hexagonal Sm2O3 (space group P-3m1, #164) by hybrid DFT (HSE06) (remark: 4f levels left out) -> theoretical band gap 5.42 eV [measured: Sm2O3 (phase not stated): band gap 5.0 eV]